r²SCAN run on Hf3Ta3C5 in Cm finished: calculated density = 13.46 g/cm^3, E_hull (compound itself excluded from the hull) = 18 meV/atom, cohesive energy per atom = 8.28 eV per atom, electronic density of states at the Fermi level N(E_F) = 0.28 per eV per atom
r²SCAN run on Na2BaCuGaSi3 in Pmn21 finished: formation energy = -0.20 eV per atom
r²SCAN run on ScFe3Si2 in P6/mmm, (21-31) face finished: γ_surf = 2.17 J/m²
GGA-PBEsol run on PbLa2Sb2Te2Se in P4/nmm finished: calculated density = 7.45 g/cm^3, E_hull (compound itself excluded from the hull) = 41 meV/atom, electronic density of states at the Fermi level N(E_F) = 0.27 per eV per atom
r²SCAN run on InAsO3 in Pnma finished: magnetic moment per atom = 0.00 μB/atom
GGA-PBEsol run on BaHfZrOs3PtAl2 in Pmmn, (001) face finished: γ_surf = 0.22 J/m²
r2SCAN+rVV10 run on MgCdTe2 in Pna21 finished: bulk elastic modulus = 40 GPa
r²SCAN run on HfNi4As2 in P42/mnm, (210) face, spin-unpolarized finished: E_vac − E_F = 4.35 eV